amorphous ternary oxide containing indium and gallium in a mole ratio of 1 to 2, O atom (bonded to 1 In and 2 Ga; to 2 In and 1 Ga without the defect; 2.08 Å from the defect) at an O vacancy holding one H (charge +1; as H on metal; the missing O was bonded to 2 In and 2 Ga; nearest metals Ga at 1.8 Å, Ga at 2.2 Å, In at 2.3 Å, In at 2.7 Å and Ga at 3.5 Å) | DFT-r2SCAN (remark: such values missed their lab check; a learned potential made the glass; includes a lasting rearrangement of the glass) | ¹⁷O NMR quadrupolar coupling parameter C_Q 4.34 MHz | electric field gradient asymmetry parameter 0.39
amorphous InGaZnO4 generated with a cooling rate of 270 K/ps, O atom (bonded to 1 In and 2 Ga; 3.28 Å from the defect) at an O vacancy (charge 0; the missing O was bonded to 2 In, 1 Ga and 1 Zn; nearest metals Ga at 1.6 Å, In at 1.9 Å, Zn at 2.0 Å, In at 2.3 Å and In at 3.6 Å) | DFT-r2SCAN (remark: such values missed their lab check; a learned potential made the glass) | ¹⁷O NMR quadrupolar coupling parameter C_Q 4.25 MHz | electric field gradient asymmetry parameter 0.74
a-In–Ga–Zn–O with cation ratio In:Ga:Zn = 3:1:1, O atom (bonded to 2 In and 1 Ga; to 3 In and 1 Ga without the defect; 2.89 Å from the defect) at an O vacancy holding one H (charge -1; as H on metal; the missing O was bonded to 2 In and 1 Ga; nearest metals Ga at 1.9 Å, In at 2.2 Å, In at 2.5 Å, In at 3.5 Å and In at 3.7 Å) | LAK on r2SCAN geometries (remark: such values missed their lab check; a learned potential made the glass; it may ionize in a larger cell; metals trap two of the electrons, and in HSE06 such forms are almost never as stable as charge +1) | ¹⁷O NMR quadrupolar coupling parameter C_Q 4.02 MHz
a-In–Ga–Zn–O with cation ratio In:Ga:Zn = 3:1:2, O atom (neighbours In at 2.10 Å (which has 6 O), In at 2.14 Å (6 O), In at 2.18 Å (6 O); 3.24 Å from the defect) at interstitial H (charge -1; as H on metal; nearest metals In at 1.8 Å, Zn at 1.8 Å, In at 2.8 Å, Zn at 2.8 Å and Zn at 3.0 Å) | HSE06 on r2SCAN geometries (remark: such values missed their lab check; a learned potential made the glass; usually not the lowest form at this charge; includes a lasting rearrangement of the glass) | ¹⁷O NMR quadrupolar coupling parameter C_Q 3.35 MHz | electric field gradient asymmetry parameter 0.79
amorphous In-Ga oxide (In:Ga = 1:5), O atom (bonded to 3 Ga at 1.83 to 2.06 Å), defect-free, quenched sample 2 | r2SCAN with semicore states (remark: such values missed their lab check; a learned potential made the glass) | ¹⁷O NMR quadrupolar coupling parameter C_Q 5.67 MHz
amorphous ternary oxide containing indium and zinc in a mole ratio of 1 to 3, O atom (bonded to 2 In and 2 Zn at 1.93 to 2.25 Å), defect-free, quenched sample 1 | LAK on r2SCAN geometries (remark: such values missed their lab check; a learned potential made the glass; the sign means little, as η is near 1) | ¹⁷O NMR quadrupolar coupling parameter C_Q -1.96 MHz
amorphous In-Ga-Zn oxide (In:Ga:Zn = 4:2:3), O atom (bonded to 2 In and 1 Ga; 3.03 Å from the defect) at an O vacancy (charge +2; the missing O was bonded to 1 In, 1 Ga and 1 Zn; nearest metals Zn at 2.2 Å, In at 2.2 Å, Ga at 2.3 Å, Zn at 3.3 Å and In at 3.4 Å) | DFT-r2SCAN (remark: such values missed their lab check; a learned potential made the glass) | ¹⁷O NMR quadrupolar coupling parameter C_Q 5.20 MHz | electric field gradient asymmetry parameter 0.49
amorphous ternary oxide containing gallium and zinc in a mole ratio of 1 to 2, O atom (neighbours Ga at 1.86 Å (which has 4 O), Zn at 1.91 Å (4 O), Zn at 1.93 Å (4 O); 2.41 Å from the defect) at interstitial H (charge -1; as H on metal; nearest metals Zn at 1.6 Å, Zn at 1.6 Å, Zn at 2.6 Å, Zn at 2.8 Å and Zn at 3.5 Å) | HSE06 on r2SCAN geometries (remark: such values missed their lab check; a learned potential made the glass; usually not the lowest form at this charge; includes a lasting rearrangement of the glass) | ¹⁷O NMR quadrupolar coupling parameter C_Q 6.18 MHz | electric field gradient asymmetry parameter 0.35
amorphous ternary oxide containing gallium and zinc in a mole ratio of 1 to 1, O atom (bonded to 1 Ga and 3 Zn; 3.80 Å from the defect) at an O vacancy (charge +2; the missing O was bonded to 1 Ga and 3 Zn; nearest metals Ga at 2.5 Å, Zn at 2.6 Å, Zn at 2.7 Å, Zn at 2.8 Å and Ga at 3.6 Å) | LAK on r2SCAN geometries (remark: such values missed their lab check; a learned potential made the glass; includes a lasting rearrangement of the glass) | ¹⁷O NMR quadrupolar coupling parameter C_Q 4.01 MHz
a-In–Ga–Zn–O with cation ratio In:Ga:Zn = 1:3:2, O atom (bonded to 1 In, 1 Ga and 2 Zn; 3.32 Å from the defect) at an O vacancy (charge +2; the missing O was bonded to 1 In, 1 Ga and 1 Zn; nearest metals In at 2.4 Å, Zn at 2.4 Å, Ga at 3.2 Å, Ga at 3.3 Å and In at 3.4 Å) | HSE06 on r2SCAN geometries (remark: such values missed their lab check; a learned potential made the glass; includes a lasting rearrangement of the glass) | ¹⁷O NMR quadrupolar coupling parameter C_Q -2.77 MHz
glassy Ga2O3, O atom (bonded to 3 Ga; 2.55 Å from the defect) at an O vacancy holding one H (charge -1; as H on metal; the missing O was bonded to 3 Ga; nearest metals Ga at 1.5 Å, Ga at 1.7 Å, Ga at 2.2 Å, Ga at 2.9 Å and Ga at 3.4 Å) | HSE06 on r2SCAN geometries (remark: such values missed their lab check; a learned potential made the glass; metals trap two of the electrons, and in HSE06 such forms are almost never as stable as charge +1; includes a lasting rearrangement of the glass) | ¹⁷O NMR quadrupolar coupling parameter C_Q 6.33 MHz
amorphous Ga-Zn oxide (Ga:Zn = 5:1), O atom (bonded to 2 Ga and 1 Zn; 2.64 Å from the defect) at interstitial H (charge -1; as H on metal; nearest metals Zn at 1.7 Å, Ga at 1.7 Å, Zn at 3.1 Å, Ga at 3.2 Å and Zn at 3.2 Å) | LAK on r2SCAN geometries (remark: such values missed their lab check; a learned potential made the glass; usually not the lowest form at this charge; includes a lasting rearrangement of the glass) | ¹⁷O NMR quadrupolar coupling parameter C_Q 5.69 MHz
amorphous In-Ga-Zn oxide (In:Ga:Zn = 2:1:2), O atom (bonded to 1 In and 3 Zn at 1.91 to 2.14 Å), defect-free, quenched sample 1 | HSE06 on r2SCAN geometries (remark: such values missed their lab check; a learned potential made the glass) | ¹⁷O NMR quadrupolar coupling parameter C_Q 1.73 MHz
a-In–Ga–Zn–O with cation ratio In:Ga:Zn = 2:1:3, O atom (bonded to 1 In, 1 Ga and 1 Zn at 1.85 to 2.21 Å), defect-free, quenched sample 1 | r2SCAN with semicore states (remark: such values missed their lab check; a learned potential made the glass) | ¹⁷O NMR quadrupolar coupling parameter C_Q 4.43 MHz
glassy In2O3, O atom (bonded to 4 In; 3.52 Å from the defect) at interstitial H (charge +1; as a hydroxyl; nearest metals In at 2.9 Å, In at 2.9 Å, In at 2.9 Å, In at 3.1 Å and In at 3.1 Å) | LAK on r2SCAN geometries (remark: such values missed their lab check; a learned potential made the glass) | ¹⁷O NMR quadrupolar coupling parameter C_Q -1.80 MHz
amorphous In-Ga-Zn oxide (In:Ga:Zn = 2:1:1), O atom (bonded to 1 Ga and 2 Zn; 2.91 Å from the defect) at an O vacancy holding one H (charge +1; as H on metal; the missing O was bonded to 3 In and 1 Zn; nearest metals Zn at 1.9 Å, In at 2.1 Å, In at 2.5 Å, In at 2.6 Å and Zn at 3.5 Å) | DFT-r2SCAN (remark: such values missed their lab check; a learned potential made the glass; the sign means little, as η is near 1) | ¹⁷O NMR quadrupolar coupling parameter C_Q -4.54 MHz | electric field gradient asymmetry parameter 0.91